DFT results

ordered Mg0.5Cd0.25Zn0.25Se0.75S0.25 [Cm] was studied in PET-OMAD-S (machine-learned potential), where its bulk modulus B0 equals 53 GPa.

Ba3CoN2O [P4/mmm] was studied in HSE06, where its bulk modulus B0 equals 49 GPa.

Within MACE-MPA-0 (machine-learned potential), TiCo2ZnGe2 [P-3m1] is found to have a bulk modulus B0 of 144 GPa.

Within SevenNet-0 (machine-learned potential), AgAl4Si [I41/amd] is found to have a bulk modulus B0 of 83 GPa.